| Crystal | Space group | Case | Method | Result |
|---|---|---|---|---|
| double perovskite Ba2MgWO6 | Fm-3m | substitutional Nb impurity at the W site, at the chemical potential limit most favorable to the defect | r2SCAN with HSE06 band edges | formation energy with Fermi level in mid gap -0.16 eV |
| La5Ru2Ir | I4/mcm | - | r²SCAN | quadrupole coupling size (Ir) 226 MHz; highest NQR line (Ir) 113 MHz |
| Pd5Cu4Au | P4/mmm | - | r²SCAN | field gradient Vzz (Au) 0.32 ×10²¹ V/m²; field gradient's asymmetry (Au) 0.00; quadrupole coupling size (Au) 4.30 MHz; highest NQR line (Au) 2.15 MHz |
| CoPtCu | P4/nmm | - | r2SCAN + SOC | orbital moments (spins along c, Co) 0.079 μB; orbital moments (spins along c, Pt) 0.053 μB; orbital moments (spins along a, Co) 0.055 μB; orbital moments (spins along a, Pt) 0.070 μB |